Calculated properties

compound; space group; system; functional; formation energy [eV]
ordered Sn0.2Si0.8C; R3m; neutral C antisite on the Si site (site 3 of 4), 40-atom cell, from the pure elements; PET-OMat-S (machine-learned potential); 4.3